{"compound": "alpha-Ga2O3", "space_group": "R-3c", "system": "interstitial Au", "method": "DFT (r2SCAN)", "Q_Bader(Au), q = +1 [e]": 0.34, "Q_Bader(Au), q = -1 [e]": -0.30}
{"compound": "zinc-blende gallium antimonide", "system": "Au at an interstitial site", "method": "r2SCAN+rVV10", "remark": "this charge state isn't settled", "Q_Bader(Au), q = -1 [e]": -0.76}
{"compound": "ZnMgO₂", "space_group": "#26", "system": "Au atom occupying a Zn lattice site, an ordered alloy", "method": "DFT (r2SCAN)", "Q_Bader(Au), q = +2 [e]": 1.19, "Q_Bader(Au), q = 0 [e]": 0.64, "Q_Bader(Au), q = -1 [e]": 0.20}
{"compound": "Al2SbAs", "space_group": "P-4m2", "system": "interstitial Au, an ordered alloy", "method": "r2SCAN+rVV10", "Q_Bader(Au), q = +1 [e]": -0.93, "Q_Bader(Au), q = -1 [e]": -1.38}